Simulation summary

- thermal ALD of Mo on Mo(110) using MoO2Cl2 and Al(CH3)3, doses: 10 Pa for 2 s then 100 Pa for 10 s, with 5 s purges: a mean-field microkinetic model on rev-vdW-DF2 (worse than guessing on published processes) (remark: this model missed its lab check; saturation is unsure, as dense layers rebuild the surface; no growth of Mo, with solid Al2O3 favoured; that may be false, as this functional puts deposition too far uphill; not yet steady) net Mo GPC at 400 °C 0.045 atoms/nm²